{"formula": "VGa", "sg": "Cmcm", "case": "-1.5% biaxial strain in the (001) plane", "xc": "LDA", "cell volume per atom [Å3/atom]": 13.2}
{"formula": "RaPbSO₆", "sg": "P312", "xc": "PET-MAD-S 1.6 (machine-learned potential)", "G_Hill [GPa]": 42.46, "Young's modulus (Voigt–Reuss–Hill average) [GPa]": 110.5, "C11 [GPa]": 184.0, "C12 [GPa]": 99.77, "C13 [GPa]": 53.53, "C33 [GPa]": 106.1}
{"formula": "BeCdSe2", "sg": "P-4m2", "case": "+0.5% biaxial strain in the (001) plane", "xc": "PBEsol", "strain energy [meV/atom]": 0.245, "half-trace of the in-plane stress tensor (compression negative) [GPa]": 0.376}
{"formula": "CuF₃", "sg": "C2/m", "case": "-0.8% biaxial strain in the (001) plane", "xc": "r²SCAN+rVV10", "theoretical electronic band gap [eV]": 1.66}